{"formula": "initially clean Ru(101̄0) after adsorption of 1.1 H atoms per nm²", "case": "A = 0.92 nm² per surface cell", "xc": "r²SCAN+rVV10", "remark": "from a provisional projection; r2SCAN+rVV10's magnetism here may be an artefact", "mean ICOHP per H-Ru bond, added H with 2 Ru neighbors [eV]": -2.14, "average H–Ru ICOBI of added H atoms coordinated to 2 Ru": 0.34}